{"compound": "Co2FeV3P6O24", "space_group": "#1", "method": "r2SCAN+U", "electric field gradient Vzz at Fe [×10²¹ V/m²]": 1.24, "asymmetry parameter η of the Fe EFG tensor": 0.27}